## InAlP₂(110) contacted by Yb
r²SCAN with HSE06 band edges results
remark: this method failed a lab check: a barrier's change between two contacts on one III–V crystal; this method failed a lab check: a barrier's change between two nitrides or other such compounds on Si or Ge
φBn: 0.875 eV
φBp: 1.36 eV

## zinc-blende ZnTe(110) contacted by hexagonal Mo₂GaC(101̄0)
r²SCAN+rVV10 with HSE06 band edges results
remark: this method failed a lab check: a barrier's change between two metals on one substrate
φBn: 0.984 eV
φBp: 1.05 eV

## interface between Rh(111) and X2 oxyorthosilicate-structured Y₂SiO₅(1̄11)
r²SCAN+rVV10 with HSE06 band edges results
φBn: 3.19 eV

## Fm-3m Ag(100) on I-42d MgSiAs2(110), fit 3
r²SCAN+rVV10 with HSE06 band edges results
remark: this method failed a lab check: a barrier's change between two metals on one substrate
φBn: 0.848 eV
φBp: 0.909 eV

## I4/mcm Co2B(110) on P-3m1 HfS2(0001)
r²SCAN+rVV10 with HSE06 band edges results
remark: this method failed a lab check: a barrier's change between two metals on one substrate
φBn: 0.265 eV
φBp: 1.58 eV

## chalcopyrite AgGaTe₂(110) contacted by tetragonal Ni₂B(110)
r²SCAN+rVV10 with HSE06 band edges results
remark: this method failed a lab check: a barrier's change between two metals on one substrate
φBn: 0.436 eV
φBp: 0.622 eV

## tetragonal InGaSb₂(100) [zincblende (110)] contacted by hexagonal Ru₂B₃(101̄0)
r²SCAN+rVV10 with HSE06 band edges results
remark: this method failed a lab check: a barrier's change between two metals on one substrate
φBn: -0.222 eV
φBp: 0.334 eV

## rhombohedral NaHoS₂(101̄4) contacted by fcc Pt(100)
r²SCAN+rVV10 with HSE06 band edges results
remark: this method failed a lab check: a barrier's change between two metals on one substrate; 4f levels left out
φBn: 1.27 eV
φBp: 1.84 eV

## Fd-3m LaRh2(111) on R3m MoS2(0001)
r²SCAN+rVV10 with HSE06 band edges results
remark: this method failed a lab check: a barrier's change between two metals on one substrate
φBn: 0.452 eV
φBp: 0.959 eV

## P63/mmc Os(10-10) on I41/amd NbBO4(110)
r²SCAN+rVV10 with HSE06 band edges results
remark: this method failed a lab check: a barrier's change between two metals on one substrate
φBn: 0.493 eV
φBp: 3.81 eV

## TiN on ZnTe(001)
r²SCAN with HSE06 band edges results
remark: this method failed a lab check: a barrier's change between two contacts on one III–V crystal; this method failed a lab check: a barrier's change between two nitrides or other such compounds on Si or Ge
φBn: 1.40 eV
φBp: 0.559 eV

## tetragonal ZnGa₂S₄(100) contacted by orthorhombic RuB₂(110)
r²SCAN+rVV10 with HSE06 band edges results
remark: this method failed a lab check: a barrier's change between two metals on one substrate
φBn: 1.51 eV
φBp: 2.06 eV

## hexagonal K₃P(0001) contacted by C15 ScNi₂(111)
r²SCAN+rVV10 with HSE06 band edges results
remark: this method failed a lab check: a barrier's change between two metals on one substrate
φBn: 0.228 eV
φBp: 0.645 eV

## Fm-3m Pb(111) on Pnnm InS(101)
r²SCAN+rVV10 with HSE06 band edges results
remark: this method failed a lab check: a barrier's change between two metals on one substrate
φBn: 0.613 eV
φBp: 1.27 eV

## AlGaSb₂(001) contacted by Ti₅Si₃
r²SCAN with HSE06 band edges results
remark: this method failed a lab check: a barrier's change between two contacts on one III–V crystal; this method failed a lab check: a barrier's change between two nitrides or other such compounds on Si or Ge
φBn: 0.569 eV
φBp: 0.279 eV

## P4/mbm Ta3B2(111) on R3m InSe(0001)
r²SCAN+rVV10 with HSE06 band edges results
remark: this method failed a lab check: a barrier's change between two metals on one substrate
φBn: 0.617 eV
φBp: 0.507 eV

## ZnS(110) contacted by Ru₂Si
r²SCAN with HSE06 band edges results
remark: this method failed a lab check: a barrier's change between two contacts on one III–V crystal; this method failed a lab check: a barrier's change between two nitrides or other such compounds on Si or Ge
φBn: 1.47 eV
φBp: 1.89 eV

## cubic AgCl(100) contacted by rutile RuO₂(110)
r²SCAN+rVV10 with HSE06 band edges results
remark: this method failed a lab check: a barrier's change between two metals on one substrate
φBn: 1.24 eV
φBp: 1.12 eV

## scheelite-type CaZnF₄(112) contacted by tetragonal TaO₂(100)
r²SCAN+rVV10 with HSE06 band edges results
remark: this method failed a lab check: a barrier's change between two metals on one substrate
φBn: 1.24 eV
φBp: 6.59 eV

## tetragonal ZrO₂(001) contacted by hexagonal V₂AlC(0001)
r²SCAN+rVV10 with HSE06 band edges results
remark: this method failed a lab check: a barrier's change between two metals on one substrate
φBn: 0.839 eV
φBp: 4.85 eV

## rhombohedral CaGa₂As₂(112̄0) contacted by cubic BaNbO₃(110)
r²SCAN+rVV10 with HSE06 band edges results
remark: this method failed a lab check: a barrier's change between two metals on one substrate
φBn: 0.872 eV
φBp: -0.469 eV

## tetragonal InGaP₂(112) [zincblende (110)] contacted by cubic RhSi(110)
r²SCAN+rVV10 with HSE06 band edges results
remark: this method failed a lab check: a barrier's change between two metals on one substrate
φBn: 0.848 eV
φBp: 0.932 eV

## interface between In(101) and TiO₂(101) (anatase type)
r²SCAN+rVV10 with HSE06 band edges results
φBn: 0.109 eV

## tetragonal AlInP₂(001) [zincblende (100)] contacted by orthorhombic Cu₃Sn(001)
r²SCAN+rVV10 with HSE06 band edges results
remark: this method failed a lab check: a barrier's change between two metals on one substrate
φBn: 1.31 eV
φBp: 0.876 eV